Task: estimate the r2SCAN result for monoclinic ordered BeCdSe<sub>0.5</sub>S<sub>1.5</sub> (Pm).
Answer: average distance from the Be site to its 4 nearest neighbors 2.197 Å